Calculated properties

| compound | space group | system | theory | remark | E_surf [J m⁻²] |
|---|---|---|---|---|---|
| alpha-ZrSi | Pnma | (110) surface, 9.9 Å film | SevenNet-l3i5 (machine-learned potential) | - | 1.77 |
| rhombohedral barium cerate | - | (11-20) slab, 12.5 Å slab | DFT (PBEsol) | - | 0.81 |
| Ti-Ir-Ga compound TiIr2Ga | I4/mmm, no. 139 | (100) slab, 4.1 Å slab | DFT (PBEsol) | - | 2.54 |
| Hf-Ni-Zn compound Hf2Ni2Zn3 | C2/m, no. 12 | (001) slab, 11.6 Å slab | vdW-DF-C09 | doubtful: it includes the strain energy of another functional's geometry | 2.27 |
| Y-Ag compound YAg8 | I4/mmm, no. 139 | (100) slab, 8.8 Å slab | r²SCAN+SOC | doubtful: it includes the strain energy of another functional's geometry | 0.99 |
| gold rhodium oxide AuRhO2 | P6_3/mmc, no. 194 | (10-10) slab, 8.0 Å slab | r²SCAN+D3(BJ) | - | 1.49 |
| Co-Sn compound CoSn4 | P4/nbm, no. 125 | (100) slab, 12.4 Å slab | WC | doubtful: it includes the strain energy of another functional's geometry | 0.95 |
| Ag-Al compound Ag4Al3 | I4/mmm, no. 139 | (001) slab, 13.9 Å slab | BLYP | - | 0.67 |
| La-Cu-In compound LaCuIn | P-62m, no. 189 | (10-10) slab, 6.4 Å slab | AM05 | doubtful: it includes the strain energy of another functional's geometry | 1.30 |
| MgVRu2 | P4/mmm | (110) surface, 4.2 Å film | r²SCAN+rVV10 | doubtful: it includes the strain energy of another functional's geometry | 2.57 |
| potassium copper cobalt hydride K2CuCoH6 | P-3m1, no. 164 | (11-20) slab, 8.3 Å slab | SevenNet-l3i5 (machine-learned potential) | - | 0.30 |
| Ga2SnTe | I-42d | (110) surface, 13.1 Å film | DFT (r2SCAN) | - | 0.50 |
| Co-Cu-Al compound Co3Cu2Al2 | R3m, no. 160 | (11-20) slab, 6.5 Å slab | DFT (r2SCAN) | - | 1.57 |
| Zr2Ni2In | Cmmm | (100) surface, 7.8 Å film | PET-OMat-S (machine-learned potential) | - | 1.69 |
| Ir-Rh compound Ir5Rh4 | I4/mmm, no. 139 | (001) slab, 3.8 Å slab | MACE-MPA-0 (machine-learned potential) | - | 2.47 |
| Ti-Mo-Rh compound Ti3MoRh2 | P4/mmm, no. 123 | (110) slab, 6.6 Å slab | HSE12s | doubtful: it includes the strain energy of another functional's geometry | 2.41 |
| LaMnSbO6 | P312, no. 149 | (11-20) slab, 7.7 Å slab | DFT (r2SCAN) | - | 1.44 |
| indium gallium aluminum antimonide InGa3AlSb5 | Cm, no. 8 | (010) slab, 6.6 Å slab | r²SCAN+D3(BJ) | doubtful: it includes the strain energy of another functional's geometry | 0.69 |
| CaPtSiGe2 | I4mm, no. 107 | (100) slab, 13.1 Å slab | DFT (r2SCAN) | - | 0.81 |
| potassium lithium copper chloride KLiCu2Cl4 | I222, no. 23 | (001) slab, 8.0 Å slab | mBEEF | doubtful: it includes the strain energy of another functional's geometry | 0.12 |
| magnesium mercury zinc selenide Mg2HgZn2Se5 | I-4m2, no. 119 | (100) slab, 4.1 Å slab | DFT (r2SCAN) | - | 0.34 |
| Sc5As4Se | I4/m, no. 87 | (110) slab, 18.1 Å slab | PET-OMat-S (machine-learned potential) | - | 1.08 |
| Mg-Ag-Zn compound MgAgZn2 | I-4m2, no. 119 | (100) slab, 6.1 Å slab | PET-OMat-S (machine-learned potential) | doubtful: the cell's symmetry or starting geometry may have kept it from a lower structure | 0.81 |
| pyrite-type lithium superoxide | - | (001) slab, 9.6 Å slab | DFT (r2SCAN) | - | -0.17 |
| RhBi2 | P21/c | (010) surface, 3.4 Å film | DFT (r2SCAN) | - | 0.78 |
| niobium titanium vanadium oxide Nb2TiVO8 | Cmmm, no. 65 | (010) slab, 10.0 Å slab | r²SCAN+D3(BJ)-ATM | doubtful: it includes the strain energy of another functional's geometry | 0.72 |
| Mn4Fe2PtNi3 | P4mm | (110) surface, 4.0 Å film | WC | doubtful: it includes the strain energy of another functional's geometry | 2.50 |
| titanium niobium nitride Ti2Nb3N5 | I4/mmm, no. 139 | (110) slab, 4.3 Å slab | hybrid DFT (HSE06) | doubtful: it includes the strain energy of another functional's geometry | 1.29 |
| LiBaP | P63/mmc | (11-20) surface, 4.5 Å film | MACE-MPA-0 (machine-learned potential) | - | 0.51 |
| Pd7InSb2 | I4/mmm | (100) surface, 4.0 Å film | hybrid DFT (HSE06) | doubtful: it includes the strain energy of another functional's geometry | 1.08 |
| calcium nickel aluminum silicide Ca3NiAl3Si2 | P-62m, no. 189 | (10-10) slab, 17.7 Å slab | BLYP | doubtful: it includes the strain energy of another functional's geometry | 0.83 |
| CsAg3Se2 | C2/m | (100) surface, 22.8 Å film | hybrid DFT (HSE06) | - | 0.38 |